Computed values

Within rev-vdW-DF2, TiTaW2 in Cmm2 is found to have an E_f of 0.0 eV atom⁻¹.